Calculated properties

Ba2InGaO5 [Imma, #74]; r2SCAN; volume: 15.7 Å^3/atom
AgSbTe [Pnma, #62], temperature: 300; r2SCAN; r2SCAN BTE 4ph share of heat-carrying phonon scattering at T = 300 K: 26.6 %; κ-weighted median phonon MFP (r2SCAN, BTE, 300 K): 44.5 nm; r2SCAN isotope effect P = (κ_pure − κ_nat)/κ_nat on the lattice thermal conductivity at 300 K: 0.2 %
Ca3CdO4(100) [Pmmn, #59]; r2SCAN; valence band maximum below the vacuum level: 4.50 eV
MgPt8(110) [I4/mmm, #139]; r2SCAN; workfunction: 5.52 eV
Pd2InTe [P-6m2, #187], wavelength: 633, thickness: 10; PBEsol; smallest principal plasma frequency ħω_p: 3.95 eV; second-largest principal plasma energy ħω_p as a fraction of the largest: 1; R(633 nm): 58 %; localized surface plasmon resonance quality factor −ε_1/ε_2 at 633 nm: 0.06; lightness in CIE L*a*b* colour space: 81; a* (CIE 1976 L*a*b*): -3
Ba3Ti2O7 [Fmm2, #42]; r2SCAN; net magnetization: 0.00 μB/atom
TmZr2Sn [Cmcm, #63]; linear response in r2SCAN; electron-phonon coupling constant λ (r2SCAN): 0.20
AgGeSiP3 [Cm, #8]; r2SCAN+rVV10; E_f: -0.08 eV/atom